Simulation summary

## CH adsorbed on Si-terminated Mo3Si(110) precovered with 11.8 N per nm², 1.35 nm² cell
RPBE//rev-vdW-DF2 results
remark: the same calculation in rev-vdW-DF2 missed its lab check on clean surfaces; the surface itself rearranges; the layer rearranges into a higher form than its reference, and a lower one may exist; the layer has a lower arrangement that the search missed; may include a further rebuilding of the surface
E_form using CH₄ gas and H₂ gas as references: 1.12 eV
change in adsorption energy relative to the clean surface (positive = weaker binding): -0.55 eV

## Zr(cyclo[C(CH2)CHCHCHCH])(CH3O)(MeCp)(CH3) adsorbed on Si-terminated ZrSi2(021) (axes c < a < b)
RPBE//rev-vdW-DF2 results
remark: the same calculation in rev-vdW-DF2 missed its lab check
formation energy (reference phases: Zr(s), CH₄(g), H₂O(g), H₂(g)): 13.89 eV

## interstitial O near the interface of Al2O3 on Al0.25Ga0.75N(0001), 0.5 Å into the Al0.25Ga0.75N from interface 1, the Ga face, (0001), of Al0.25Ga0.75N against Al2O3, bonded to 1 Al + 3 Ga at charge +2, bonded to 1 Al + 2 Ga at charge -2, Fermi level at the VBM of Al0.25Ga0.75N, against O2 molecules
HSE06 hybrid DFT results
remark: one site in one model; includes a wider rearrangement of the stack; the defect moves or rebonds away from this site; its depth differs with its charge; not checked against measurements
formation energy, charge state -2: 6.98 eV

## near-interface O interstitial in the o-Hf₀.₅Zr₀.₅O₂(100)/a-Al₂O₃ stack, 4.4 Å into the amorphous Al2O3 from interface 1, bonded to 3 Al at charge 0, bonded to 3 Al at charge -2, Fermi level at the VBM of orthorhombic Hf0.5Zr0.5O2, against O2 molecules
HSE06 hybrid DFT results
remark: one site in one model; not converged with the cell's size; its depth differs with its charge; not checked against measurements
formation energy, charge state -2: 5.84 eV

## interstitial H near the interface of SiO2 on relaxed Si0.25Ge0.75(001), 8.7 Å into the Si0.25Ge0.75 from interface 1, bonded to 1 Ge + 1 Si at charge +1, bonded to 1 Si at charge -1, Fermi level at the VBM of Si0.25Ge0.75, against H2 molecules
r2SCAN meta-GGA results
remark: one site in one model; its depth differs with its charge; not checked against measurements
formation energy, charge state +1: 1.28 eV
formation energy, charge state -1: 1.76 eV

## atom of titanium bound to the aluminum-terminated (110) face of Al₃Ti already covered with 5.7 Al(CH₃) units per square nanometer, A = 1.4 nm²
r2SCAN+rVV10//rev-vdW-DF2 results
remark: the same calculation in rev-vdW-DF2 missed its lab check on clean surfaces; the layer rearranges into a lower form than its reference; the search may have missed a lower arrangement of the layer
formation energy against Ti(s): -0.43 eV
change in adsorption energy relative to the clean surface (positive = weaker binding): -1.00 eV

## AlCl₄ adsorbed on the Al-terminated Ni₂Al₃(101̄1) surface
optB88-vdW//rev-vdW-DF2 results
remark: the same calculation in rev-vdW-DF2 missed its lab check; some starts fell apart, so it may be short-lived
formation energy E_f with respect to solid aluminum and gaseous HCl and H₂: -7.26 eV

## cyclo[CCH2CH2CHCHCH2CH2CH] adsorbed on Ir(100)
RPBE//rev-vdW-DF2 results
remark: the same calculation in rev-vdW-DF2 missed its lab check; some starts fell apart, so it may be short-lived
E_form using CH₄ gas and H₂ gas as references: 8.93 eV

## interstitial Zn near the interface of amorphous SiO2 on amorphous InGaZnO4 (model 2), 6.6 Å into the amorphous InGaZnO4 from interface 2, bonded to 4 O at charge +2, Fermi level at the VBM of amorphous InGaZnO4, against hcp Zn
r2SCAN meta-GGA results
remark: one site in one model; includes a wider rearrangement of the stack; the defect moves or rebonds away from this site; not converged with the cell's size; not checked against measurements
formation energy, charge state +2: -3.68 eV

## Co(CO)₂ adsorbate on Si-terminated CoSi₂(111) bearing 2.7 Co atoms nm⁻², A = 1.12 nm²
rev-vdW-DF2 results
remark: this method missed its lab check on clean surfaces; the program warned about an electronic state
formation energy (reference phases: Co(s), CH₄(g), H₂O(g), H₂(g)): 2.30 eV
change in adsorption energy relative to the clean surface (positive = weaker binding): 0.18 eV

## S substituting for O near the interface of amorphous Al₂O₃ on single-layer MoS₂, 6.6 Å into the amorphous Al2O3 from interface 1, at a site bonded to 3 Al, Fermi level at the VBM of monolayer MoS2, against orthorhombic S8 and O2 molecules
r2SCAN+rVV10 results
remark: one site in one model; not checked against measurements
formation energy, charge state +1: 4.51 eV
formation energy, charge state 0: 4.18 eV

## N-for-O substitution in amorphous Ga-Zn oxide with 1 Ga to every 2 Zn, relative to half a molecule each of N₂ and O₂, electron chemical potential at the CBM, O site with original nearest neighbours Ga at 1.86, 1.88 Å and Zn at 1.96 Å
HSE06 hybrid DFT results
remark: a learned potential made the glass; not checked against measurements, and a related check on crystals missed; one site in one model
formation energy of the defect in the +1 charge state: 6.04 eV
formation energy of the defect in the -1 charge state: 3.23 eV

## oxygen vacancy near the Al₂SiO₅/GaN(0001) interface, 3.3 Å into the amorphous Al2SiO5 from interface 1, the Ga face, (0001), of GaN against Al2SiO5, at a site bonded to 2 Al + 1 Si, Fermi level at the VBM of GaN, against O2 molecules
r2SCAN meta-GGA results
remark: one site in one model; includes a wider rearrangement of the stack; not converged with the cell's size; a lower structure may be missing; not checked against measurements
formation energy, charge state +2: 1.38 eV

## CH3C(CH)C(CH)CH3 adsorbed on Al/Ru-terminated RuAl(110)
optB88-vdW//rev-vdW-DF2 results
remark: the same calculation in rev-vdW-DF2 missed its lab check
E_form using CH₄ gas and H₂ gas as references: 4.68 eV

## interstitial H in the near-interface region of the HfO₂/GaN(0001) system, 2.5 Å into the GaN from interface 1, the Ga face, (0001), of GaN against HfO2, bonded to 1 N at charge +1, bonded to 3 Ga at charge -1, Fermi level at the VBM of GaN, against H2 molecules
r2SCAN meta-GGA results
remark: one site in one model; not checked against measurements
formation energy, charge state +1: -0.22 eV
formation energy, charge state 0: 2.89 eV
formation energy, charge state -1: 4.25 eV

## CHOH on the Rh(111) surface at a hexafluoroacetylacetonate precoverage of 1.3 nm⁻², 1.57 nm² cell, hfac: hexafluoroacetylacetonate
r2SCAN+rVV10//rev-vdW-DF2 results
remark: the same calculation in rev-vdW-DF2 missed its lab check on clean surfaces; the slab's lower magnetic state isn't used
formation energy (gas-phase references: CH₄, H₂O, H₂): 1.00 eV